First-principles data

Task: estimate the r2SCAN with HSE06's shift result for amorphous In<sub>2</sub>O<sub>3</sub>-SiO<sub>2</sub>-SnO<sub>2</sub> (17.2 mol% SiO<sub>2</sub> and 10.3 mol% SnO<sub>2</sub>, balance In<sub>2</sub>O<sub>3</sub>) (remark: a learned potential made the glass).
Answer: n(633 nm) 2.059

Q: What does r2SCAN with HSE06's shift give for amorphous Si64N36 at 2.362 g/cm³ (remark: a learned potential made the glass; this method failed a lab check: refractive index)?
A: The n(633 nm) is 3.153.